DFT results

Calculations on an N atom (bonded to 2 C and Sn, and to Si of the surface) of intact adsorbed Sn(NMe2)4 on Si(100)-(2×1) with the dangling bond of every dimer atom saturated by one F (coverage 0.85 per nm²) with HSE06 ΔSCF on r2SCAN+rVV10 geometries (remark: its lab check passed, but had no case like this; at best metastable, as a reacted form is lower) yield a N 1s binding energy (referenced to the vacuum level of the adsorbate-free surface, calibrated to one measured line) of 405.55 eV. With DFT (r2SCAN), we obtain for C on O's site next to interstitial Cu in alpha-quartz SiO2 [P3221] (net spin 0 μB at charge +3 and 1 μB at charge +2, in a metastable form at charge +2) (remark: the same atoms are lower as another defect; the pair isn't bound at some charges; an unsure charge correction; this method missed its lab check) a triple donor level (3+/2+) above E_v of 0.43 eV and a triple donor level (3+/2+) below E_c of 6.18 eV. With HSE06 + a hydrogenic model with r2SCAN's band mass, we obtain for a Br_Se center in MgZn3Se4 [P-43m] (an ordered alloy) (remark: the host's gap may be too narrow; this method missed its lab check) a donor level (+/0) above E_v of 2.61 eV and a donor ionization energy (+/0) of 0.03 eV. Calculations on an O atom (bonded to 2 In and 2 Zn; 2.57 Å from the defect) at interstitial H (charge -1; as H on metal; nearest metals Zn at 1.7 Å, Zn at 1.7 Å, Zn at 2.5 Å, Zn at 2.7 Å and In at 3.0 Å) in a-In–Ga–Zn–O with cation ratio In:Ga:Zn = 2:1:3 with LAK on r2SCAN geometries (remark: such values missed their lab check; a learned potential made the glass; usually not the lowest form at this charge; includes a lasting rearrangement of the glass) yield a C_Q(¹⁷O) of 2.81 MHz. With hybrid DFT (HSE06), we obtain for W_Hf-Y_Zr in HZO [Pc] (an ordered alloy, in its lowest form at each charge) (remark: the supercell may bias an open shell's anisotropy; not checked against measurements) a P_min (q = 0), lowest principal value of the elastic dipole tensor P_ij (P > 0 for expansion) of 1.2 eV, an intermediate eigenvalue of the elastic dipole tensor in charge state 0 (positive for lattice expansion) of 2.3 eV and a highest principal component of the elastic dipole tensor, P_max (charge state 0, positive for expansion of the host) of 5.7 eV. Calculations on interstitial Cl in Pd2Si [P-62m] (most stable site, Cl next to 9 Pd and 2 Si, host Si displaced off the lattice sites, Cl taken from HCl with release of H2) with DFT (r2SCAN) (remark: not checked against measurements) yield a dissolution energy neglecting zero-point vibrations of 3.12 eV and an E_sol (with ZPE) of 3.10 eV. Calculations on an ordered monolayer of the phosphonic acid C6H2F5O3P (R-PO(OH)2 → RPO3H* + H*, R = pentafluorophenyl, H* on a surface anion) on bare monoclinic HfO2(001) with r2SCAN+rVV10 on rev-vdW-DF2 geometries (remark: not checked against measurements; the surface may rebuild to a lower form; a small difference, which magnifies errors; at one density or more, protons moved, so the layer isn't quite the equation's product; at one density or more, includes a rearrangement of the surface; at one density or more, the reference surface relaxed to a lower form) yield a ΔE_rxn per additional molecule for a coverage change from 1.90 to 2.53 nm⁻² (exothermic if negative) of -3.8 eV. With r2SCAN ΔSCF on r2SCAN+rVV10 geometries, we obtain for a surface Zr atom (bonded to 6 O; 0.9 Å below the adsorbate-free surface's top heavy atom) beside reacted EtOH (split into C2H5O (on Zr) and H (on O)) on bare monoclinic ZrO2(001) (coverage 0.93 per nm²) (remark: its lab check passed, but had no case like this; the surface is metastable, as it has a lower form; other products may be lower; less sure for a transition metal in a compound) a binding energy offset of the zirconium 3d5/2 photoemission peak from the substrate's own peak of 0.11 eV, an initial-state part of BE(Zr 3d5/2) − BE(substrate Zr 3d5/2) of -0.04 eV and a relaxation contribution to the Zr 3d5/2 chemical shift with respect to the substrate peak of 0.15 eV. Calculations on S_O-V_Ga in monoclinic gallium(III) oxide (on the Ga site with 4 O neighbours at a mean 1.84 Å and the O site with 3 Ga neighbours at a mean 1.91 Å, net spin 0 μB at charge -1 and 1 μB at charge -2, in a metastable form at charge -1) with HISS (remark: the same atoms are lower as another defect; a lower electronic state was found; one charge is never the lowest (negative U); one vibration describes it poorly; the host also self-traps holes; from an extrapolated curve; such barriers missed their lab check, and real ones can be far lower) yield a Marcus-theory energy barrier to hole capture, initial charge -2 of 0.00 eV. With r2SCAN+rVV10 with HSE06 band edges, we obtain for a W_i center in cristobalite-like germanium diselenide [I-42d] (in the growth that favours it most, with chemical potentials relative to the elements of -1 eV for W) (remark: a lower state may be missing; an unsure finite-size correction; not checked against measurements) an E_f(q = +4, E_F = E_VBM) of 2.34 eV and an E_f(q = +3, E_F = E_VBM) of 1.38 eV. Calculations on vacancy-assisted Y migration in Ni2Al3 [P-3m1] (on Ni's site, paired with a vacancy of Ni, rich limits set by the pure elements or spontaneous vacancies, ignoring other compounds) with optB86b-vdW on r2SCAN geometries (remark: the same calculation in r2SCAN missed its lab check; diffusion in real samples may be far faster) yield a Ni-rich activation energy for diffusion via equilibrium vacancies of 3.61 eV and an Al-rich activation energy for diffusion via equilibrium vacancies of 2.06 eV. Calculations on Mg on Al's site near the interface of amorphous Al2O3 on amorphous InGa3Zn2O8 (0.0 Å into the amorphous InGa3Zn2O8 from interface 1, at a site bonded to 5 O) with hybrid DFT (HSE06) (remark: one site in one model) yield a total spin magnetic moment (q = +1) of 0.00 Bohr magnetons, a Mg–O bond length, the shortest bond of the Mg atom, in charge state +1 of 1.874 angstrom and a partial charge of the magnesium atom from intrinsic atomic orbitals, charge state +1 of 1.71 e.